Within r2SCAN+rVV10//rev-vdW-DF2, the reaction cyclo[C(CH(CH3)2)CHCH2C(CH3)CHCH]* → cymene* + H* on Ru(10-11) (cymene: p-cymene) (remark: the same calculation in rev-vdW-DF2 missed its lab check; the saddle is mainly another motion than the bond's breaking) is found to have a barrier height from the adsorbed reactant to the transition state of 0.39 eV.
polar orthorhombic (Pca21) Hf0.5Zr0.5O2 with Nd on 12.5% of the cation sites and compensating vacancies on 3.12% of the O sites (stress-free, one quasi-random Hf14Zr14Nd4O62 cell) was studied in r2SCAN+rVV10 (remark: not checked against measurements; 4f levels left out), where its computed energy band gap (counting any defect levels) equals 4.10 eV.
O interstitial in amorphous In-Ga-Zn-O (In:Ga:Zn = 5:1:6) (at a site where it rests at charge 0 as a peroxide ion, with O bonded to In at 2.17 Å, Zn at 2.21 Å, In at 2.55 Å, and O bonded to In at 2.13 Å, In at 2.38 Å, In at 2.41 Å) was studied in r²SCAN (remark: a learned potential made the glass; not checked against measurements, and a related check on crystals missed; one site in one model; in a larger cell the conduction band may take its electrons), where its (0/2-) defect level above the top of the valence band equals 0.58 eV.
Within r2SCAN+rVV10, the band of the Si-N stretch of NH2 bonded to Si (mixed with the motion of the slab's own bonds; 2 modes per cell) at the reacting site after the step N-H* + MoCl5 → N-MoCl4* + HCl on β-Si3N4(0001) with 6.0 NH2 and 6.0 NH per nm² (1.5 nm² cell) (remark: such values missed their lab check in r2SCAN+rVV10; the product may have lower forms) is found to have an intensity-weighted band center in the harmonic approximation of 872 cm⁻¹ and a harmonic wavenumber ν̃ of the deuterated analogue (D instead of H) of 829 cm⁻¹.
the aqueous cleavage of the Sn-O bond of Sn(CH3)(OH)2-OSn(OH)2CH3 (a cluster model of a tin-oxo resist) by two HF (microsolvated by 3 additional H2O, c(preassociated etchant) = 1 mol/L, entering ligand first adds to the metal center) was studied in ωB97M-V/C-PCM//B3LYP-D4 (remark: this method missed its lab check; includes the metal's uptake of water; the metal may hold too few waters; forms with a further bridge, which can be much lower, were left out), where its ΔG of the reactant complex vs. separated reactants (25 °C) equals -23.6 kJ mol⁻¹, its first transition-state free energy referenced to the reactants at infinite separation (tin–fluorine bond formation, 25 °C) equals 11.2 kJ mol⁻¹, its ΔG of the first intermediate (bond unbroken, new non-aqua ligand on the metal) vs. separated reactants at 25 °C equals -12.9 kJ mol⁻¹, its Gibbs free energy of the second intermediate (bond intact, new non-water ligand on the metal) relative to the separated reactants at 25 °C equals -55.4 kJ mol⁻¹, its Gibbs free energy of the third intermediate (bond intact, new non-water ligand on the metal) relative to the separated reactants at 25 °C equals -84.5 kJ mol⁻¹ and its ΔG‡ of TS4 measured from the separated reactants at 25 °C (step with 3 H transfers) equals -38.5 kJ mol⁻¹.
The reaction HCl(g) → HCl(surface, split or whole) on Si(110), with one H on each top Si atom, after adsorbing 4.8 HCl per nm² (1.25 nm² cell) was studied in r2SCAN+rVV10 (remark: this method missed its lab check on metals; a rebuilt layer, which a real surface needn't reach), where its mean ΔE_rxn from zero up to this coverage equals -0.71 eV and its ΔEr averaged over the coverage interval starting at 3.2 nm⁻² and ending at this coverage equals -0.86 eV.
C on O's site next to interstitial H in α-Al2O3 (R-3c) (charge +1, C1 symmetry, local vibrational mode: the highest of 3, mainly a stretch of C-H) was studied in r²SCAN, where its harmonic wavenumber ν̃ equals 3204 cm⁻¹, its harmonic frequency with the defect's H replaced by D equals 2349 cm⁻¹ and its harmonic frequency with ¹³C substituted for ¹²C at the defect C atom equals 3196 cm⁻¹.
the gas-phase oxidative addition WCp2 + SiH2Cl2 → WH(SiHCl2)Cp2 was studied in ωB97X-D3(BJ), where its triplet-path activation entropy from the free reactants (298 K, 1 bar) equals -186.6 J/(mol K) and its zero-point correction to the triplet barrier height measured from the separated reactants equals 4.0 kJ mol⁻¹.
*AlCl₃ + *NiCl₂ → *AlCl₄ + *NiCl on the mixed Al/Ni-terminated NiAl(110) surface was studied in optB88-vdW//rev-vdW-DF2 (remark: this method puts whole depositions too far uphill), where its energy change of the surface reaction, each species adsorbed on its own equals 0.44 eV.
the Zr adatom on Al-terminated L12 Al3Zr(110) (lowest-energy termination, no surface reconstruction) was studied in r2SCAN + transition-state theory with r2SCAN vibrations (remark: this method missed its lab check on pure metals' adatoms; uses lower magnetic states in which it wasn't relaxed), where its decimal logarithm of the defect diffusivity in cm²/s for surface migration along [001] at 300 °C equals -12.0, its log10 [δ_sD_s (cm³/s)] along [001], 100 °C, stoichiometric compound equals -39.7, its log10 [δ_sD_s (cm³/s)] along [001], 300 °C, stoichiometric compound equals -29.0 and its log10 [δ_sD_s (cm³/s)] along [001], 400 °C, stoichiometric compound equals -26.0.
Within RPBE on rescaled rev-vdW-DF2 geometries, Nb(110) with one top-layer Nb atom replaced by Sb (remark: the same calculation in rev-vdW-DF2 missed its lab check on pure metals) is found to have a reaction energy of Sb-for-Nb substitution by SbH₃ gas, with 3/2 H₂(g) and solid Nb as by-products of -2.96 eV and a ΔE_seg (this site minus the equivalent site at 4.6 Å depth) of -1.21 eV.
Within binary-encounter-Bethe (BEB) theory on Hartree-Fock orbitals with an ωB97M-V threshold, gaseous TaCl3(OiPr) (name: trichloro(isopropoxo)tantalum) (remark: not checked against measurements; Hartree-Fock's electronic state may differ from DFT's) is found to have a total cross section for ionization by electron impact at 50 eV of 20.2 Å², a total cross section for ionization by electron impact at 70 eV of 21.6 Å², a total cross section for ionization by electron impact at 100 eV of 21.2 Å², a total cross section for ionization by electron impact at 200 eV of 16.9 Å², a total cross section for ionization by electron impact at 500 eV of 9.97 Å² and a total cross section for ionization by electron impact at 1000 eV of 6.05 Å².
Within HSE06 on r2SCAN geometries, an H atom (neighbours Ga at 1.63 Å (which has 4 O), Ga at 1.95 Å (4 O); nearest O at 2.38 and 2.40 Å) at an O vacancy holding two H (charge +2; as one H on metal and a hydroxyl; the missing O was bonded to 3 Ga; nearest metals Ga at 1.8 Å, Ga at 1.9 Å, Ga at 2.2 Å, Ga at 2.8 Å and Ga at 2.9 Å) in amorphous Ga2O3 (remark: such values missed their lab check, which had only other elements; a learned potential made the glass) is found to have a ²H quadrupolar coupling constant (C_Q) of 0.059 MHz and a η (EFG) of 0.55.
A phosphorus–gallium divacancy (V_P–V_Ga) in gallium phosphide (charge -1, spin 1/2, about Cs symmetry, nucleus: Ga with 4 P at 2.36 to 2.38 Å, 3.75 Å from the atom with the most spin, mean of 2 alike) was studied in DD-PBE0 on HSE06 geometries (remark: this charge is never the stable one), where its local spin population from Voronoi analysis equals 0.011 electrons.
Within PBE0-D3(BJ)//ωB97X-D3(BJ), dissociative electron attachment to gas-phase ReOF₄ yielding ReOF₃⁻ + F (remark: not checked against measurements) is found to have a thermodynamic threshold (T = 0 K) of 1.83 eV.
the gas-phase dissociative electron attachment e⁻ + Si(OH)(OEt) → Si(OH) + OEt⁻ was studied in PBE0-D3(BJ)//ωB97X-D3(BJ) (remark: not checked against measurements), where its thermodynamic threshold (T = 0 K) equals 3.08 eV.